Q: What does r2SCAN give for a Ga atom (bonded to 4 O; 3.93 Å from the defect) at an O vacancy holding one H (charge -1; as H on metal; the missing O was bonded to 1 In, 1 Ga and 2 Zn; nearest metals Zn at 1.9 Å, Ga at 1.9 Å, In at 2.3 Å, Zn at 2.4 Å and Ga at 3.5 Å) in amorphous InGaZnO₄ with a low mass density of 5.53 g cm⁻³ (remark: not checked against measurements; a learned potential made the glass; it may ionize in a larger cell; metals trap two of the electrons, and in HSE06 such forms are almost never as stable as charge +1; without the cell's charged background, about 0.2 eV higher per unit of positive charge; with the core hole its sign may differ)?
A: The initial-state Ga 1s binding energy relative to the average for gallium in the defect-free film is 0.02 eV and the initial-state Ga 1s core-level binding energy shift relative to the same atom in the defect-free structure is -0.11 eV.